When NbCe3P5 (space group P6_3/mcm) is calculated with DFT-PBE, the net magnetization is 0.00 μ_B/atom.

When RbFeBeAs2 (space group Cccm) is calculated with r²SCAN+rVV10, the maximum atomic magnetic moment μ_max is 3.00 Bohr magnetons, the magnetization is 0.00 T and the min(E_non-FM) − E_FM is -339 meV per magnetic atom.

When RuNaO2 (space group P-1) (nonmagnetic calculation) is calculated with r²SCAN+rVV10, the D_calc is 6.19 g/cc and the cohesive energy is 4.75 eV/atom.

We ran r²SCAN+rVV10 on MnCuOF2 (space group P1) and found that its calculated band-gap energy is 0.22 eV.